Calculated properties

YPt₄Zn₈ (I4/mmm) by DFT-r2SCAN => states at Fermi level with spin-orbit coupling 0.38 per eV per atom, cohesive energy with spin-orbit coupling 3.36 eV/atom
Ru₂AuZn₉ (P4/mmm) by DFT-r2SCAN => states at Fermi level with spin-orbit coupling 0.35 per eV per atom
Hf₃Zn₃C (Fd-3m) by DFT-r2SCAN => states at Fermi level with spin-orbit coupling 0.59 per eV per atom, cohesive energy with spin-orbit coupling 4.84 eV/atom
SmPtSn (P-62m) by DFT-r2SCAN => states at Fermi level with spin-orbit coupling 0.29 per eV per atom
W₃FeB₄ (Pmm2) by DFT-r2SCAN => states at Fermi level with spin-orbit coupling 0.26 per eV per atom, cohesive energy with spin-orbit coupling 6.83 eV/atom
PdPt₃Zn (P2₁/m) by DFT-r2SCAN => states at Fermi level with spin-orbit coupling 1.01 per eV per atom
YIrSn₃ (I4mm) by DFT-r2SCAN => states at Fermi level with spin-orbit coupling 0.27 per eV per atom
V2CoPt8 (C2/m) by DFT-r2SCAN => states at Fermi level with spin-orbit coupling 0.78 per eV per atom, cohesive energy with spin-orbit coupling 5.36 eV/atom
RhInSn (I4/mmm) by DFT-r2SCAN => states at Fermi level with spin-orbit coupling 0.53 per eV per atom
Nb3AuC2 (P63/mmc) by DFT-r2SCAN => states at Fermi level with spin-orbit coupling 0.42 per eV per atom
IrPdSb (P4/nmm) by DFT-r2SCAN => states at Fermi level with spin-orbit coupling 0.20 per eV per atom
BaAg2InSn (Imm2) by DFT-r2SCAN => states at Fermi level with spin-orbit coupling 0.45 per eV per atom